Simulation summary

compound  symmetry  case  method  result
tetragonal SrMg₆In₂ intermetallic  P4/mmm  -  DFT-r2SCAN  mean atomic volume 25.7 A^3/atom
tetragonal YSc₂N₃ (yttrium scandium nitride)  P4/nmm  (001) surface, 13.8 Å film  DFT-HSE06  calculated bandgap 1.06 eV